{"formula": "potassium barium hafnium nitride (KBa4Hf5N10)", "sg": "P4/n, no. 85", "xc": "DFT-r2SCAN", "incompressibility [GPa]": 103}
{"formula": "Ta4MnSi2P", "sg": "I4/mcm, no. 140", "xc": "DFT-r2SCAN", "E_form [eV/atom]": -0.65}
{"formula": "zirconium nitride (Zr2N)", "sg": "I41/amd, no. 141", "case": "(001) surface plane", "xc": "DFT-PBEsol", "surface energy [J m-2]": 1.94}
{"formula": "Rb3Ba2La3Pt4Zn4C12", "sg": "P-3m1, no. 164", "xc": "r2SCAN+rVV10", "magnetic moment per atom [Bohr magnetons per atom]": 0.00}
{"formula": "intermetallic Fe2Rh3Zn(10-12)", "sg": "P-3m1, no. 164", "xc": "DFT-r2SCAN", "work function [eV]": 4.70}
{"formula": "KBF4", "sg": "P213", "xc": "DFT-r2SCAN", "flatness of the equilibrium crystal shape": 1, "particle elongation (Gibbs–Wulff construction)": 1, "formation energy E_f of 5 nm NPs [eV/atom]": -3.209}
{"formula": "thallium rhodium ruthenium oxide (Tl4RhRu3O14)", "sg": "Pmma, no. 51", "xc": "DFT-r2SCAN", "rigidity modulus [GPa]": 79, "elastic modulus (E) [GPa]": 207}
{"formula": "Heusler Co2MnSi(110)", "sg": "Fm-3m, no. 225", "case": "slab: large", "xc": "DFT-r2SCAN", "ΔE_ads(H2O) at the r²SCAN level [eV]": -0.49, "ΔE_ads(NH3) at the r²SCAN level [eV]": -0.79, "r2SCAN adsorption energy difference (H2O minus NH3) [eV]": 0.30}
{"formula": "Ba2TiO3(TeO3)", "sg": "R3, no. 146", "xc": "DFT-r2SCAN", "E_form [eV/atom]": -2.65}
{"formula": "KLi2SbTe4(112)", "sg": "I-42m, no. 121", "xc": "r2SCAN+rVV10", "surface energy [J m-2]": 0.33}
{"formula": "intermetallic HoScRe3Os", "sg": "P63mc, no. 186", "xc": "DFT-r2SCAN", "rigidity modulus [GPa]": 63, "elastic modulus (E) [GPa]": 174}
{"formula": "Ca2ScAlO5", "sg": "Pnma", "case": "(100) surface", "xc": "DFT-r2SCAN", "surface energy [J m-2]": 1.45}
{"formula": "intermetallic CaNi7Al8", "sg": "R3m, no. 160", "xc": "DFT-r2SCAN", "E_form [eV/atom]": -0.59}
{"formula": "Cu2MgSiTe4", "sg": "I-42m", "xc": "r2SCAN+rVV10", "magnetic moment per atom [Bohr magnetons per atom]": 0.00}
{"formula": "Ca5Ge2Po2", "sg": "Cmce, no. 64", "xc": "DFT-r2SCAN", "average volume per atom [Å3/atom]": 29.2}
{"formula": "CsGaGe4Se10", "sg": "I-4, no. 82", "xc": "DD-RSH-CAM with spin-orbit coupling", "calculated DD-RSH-CAM minimum direct gap minus fundamental gap [eV]": 0.05}
{"formula": "ordered Ga0.5Al1.5Te3", "sg": "P1, no. 1", "xc": "r2SCAN+rVV10", "rigidity modulus [GPa]": 19, "elastic modulus (E) [GPa]": 47}
{"formula": "intermetallic Ti2CuHg", "sg": "P4mm, no. 99", "xc": "DFT-r2SCAN", "energetic preference for ferromagnetism over the lowest-lying alternative ordering [meV per magnetic atom]": -10}
{"formula": "intermetallic Ni3Rh2(013)", "sg": "Immm, no. 71", "xc": "DFT-r2SCAN", "work function [eV]": 4.82}
{"formula": "Nb15VMn15Be", "sg": "R3m", "case": "(20-25) surface, no spin", "xc": "DFT-r2SCAN", "surface energy [J m-2]": 3.04}
{"formula": "Ti4Ru2RhBi2", "sg": "I4/mmm", "xc": "DFT-r2SCAN", "E_form [eV/atom]": -0.53}
{"formula": "intermetallic SrRhAl4", "sg": "Cmcm, no. 63", "xc": "DFT-r2SCAN", "density [g/cm3]": 4.21, "energy relative to the most stable decomposition products [meV/atom]": 109, "crystal binding energy relative to isolated atoms [eV/atom]": 4.10, "DOS at the Fermi level [per eV per atom]": 0.39}
{"formula": "Ta2C (tantalum hemicarbide)", "sg": "Cmce, no. 64", "xc": "DFT-r2SCAN", "energy relative to the most stable decomposition products [meV/atom]": 43}
{"formula": "lanthanum niobium oxide (LaNb3O9)", "sg": "C2/m, no. 12", "xc": "DFT-PBEsol", "rigidity modulus [GPa]": 85, "elastic modulus (E) [GPa]": 220}